DFT results

Within r2SCAN meta-GGA, LiC2O2 (space group C2/m, #12) (-1% biaxial strain in the (010) plane) is found to have a lowest optical phonon at the zone centre (negative if imaginary) of 87.86 cm⁻¹.

RuB2 (space group Pmmn) (+0.75% shear strain between [001] and [100]) was studied in DFT (PBEsol), where its lowest optical phonon at the zone centre (negative if imaginary) equals 137.3 cm⁻¹.

Within MACE-MPA-0 (machine-learned potential), BeOsPb (space group I4mm, #107) is found to have a lowest optical phonon at the zone centre (negative if imaginary) of 50.27 cm⁻¹.

Nb4AsP3 (space group C2, #5) was studied in DFT (PBEsol), where its bulk modulus equals 197 GPa.

LiBiOSe (space group P4/nmm) was studied in AM05+SOC, where its volume equals 17.6 Å³/atom.

Within r2SCAN meta-GGA, Nb4InC2P (space group P-6m2, #187) is found to have a formation energy of -0.75 eV/atom.

Within MS-B86bl, GaB4As4Sb (space group I-4, #82) is found to have a formation energy of 0.03 eV/atom.

GeSb2S2Te2 (space group R3m) was studied in r²SCAN+rVV10, where its volume equals 27.1 Å³/atom.